First-principles data

Compound  System  Theory  Remark  O 1s core-level binding energy (CLBE, from the surface's pre-adsorption vacuum level, aligned to one measured peak) [eV]  ΔBE(O 1s) vs. the substrate peak [eV]
bare monoclinic HfO2(001)  O atom (in C2H5O; bonded to C, and to 2 Hf of the surface) of reacted Si(OEt)4 (split into C6H15O3Si (on Hf and O) and C2H5O (on Hf)), coverage 0.95 per nm²  PBEsol ΔSCF on r²SCAN+rVV10 geometries  its lab check passed, but had no case like this; the surface is metastable, as it has a lower form; other products may be lower  537.20  1.01